Q: What does r²SCAN give for Fe3Co in P4/mmm?
A: The average Bader charge of Fe is 0.09 e and the average Bader charge of Co is -0.26 e.

Task: estimate the r²SCAN result for Mg₆Ni₇Al₁₆ in Fm3̄m, no. 225.
Answer: average Bader charge of Mg 1.53 e, average Bader charge of Ni -3.72 e and average Bader charge of Al 1.05 e

Task: estimate the r²SCAN result for CaPdF6 in R-3.
Answer: average Bader charge of Ca 1.72 e, average Bader charge of Pd 1.94 e and average Bader charge of F -0.61 e

Task: estimate the r²SCAN result for RbBaBiO4 in I4mm.
Answer: average Bader charge of Rb 0.83 e, average Bader charge of Ba 1.60 e, average Bader charge of Bi 2.54 e and average Bader charge of O -1.24 e

Task: estimate the r²SCAN result for Ag₂Si₂O₅ in Pbcn, no. 60.
Answer: average Bader charge of Ag 0.65 e, average Bader charge of Si 3.34 e and average Bader charge of O -1.60 e

Task: estimate the r²SCAN result for TaNb2Al2 in P4/mbm.
Answer: average Bader charge of Ta 0.13 e and average Bader charge of Nb 0.23 e

Q: What does r²SCAN give for HfTi₃Sn₂C₂ in P3m1, no. 156?
A: The average Bader charge of Hf is 1.57 e, the average Bader charge of Ti is 1.50 e, the average Bader charge of Sn is -0.90 e and the average Bader charge of C is -2.14 e.

Task: estimate the r²SCAN+rVV10 result for La₆Ge₂Sb₃Te in C2/m, no. 12.
Answer: average Bader charge of La 1.56 e, average Bader charge of Ge -1.71 e, average Bader charge of Sb -1.54 e and average Bader charge of Te -1.30 e

Q: What does r²SCAN give for Sr₂PdPt₄Sn₃ in P4̄m2, no. 115?
A: The average Bader charge of Sr is 1.44 e, the average Bader charge of Pd is -0.30 e, the average Bader charge of Pt is -1.07 e and the average Bader charge of Sn is 0.57 e.

Q: What does r²SCAN give for La₄Ir₆O₁₉ in I23, no. 197?
A: The average Bader charge of La is 2.24 e, the average Bader charge of Ir is 1.86 e and the average Bader charge of O is -1.06 e.

Q: What does r²SCAN+rVV10 give for PaZrBr₅ in P2₁/m, no. 11?
A: The average Bader charge of Pa is 1.59 e, the average Bader charge of Zr is 1.66 e and the average Bader charge of Br is -0.65 e.

Q: What does r²SCAN+rVV10 give for C₁₆H₁₄N₂O₃ in P1̄, no. 2?
A: The average Bader charge of C is 0.30 e, the average Bader charge of H is 0.09 e, the average Bader charge of O is -1.18 e and the average Bader charge of N is -1.26 e.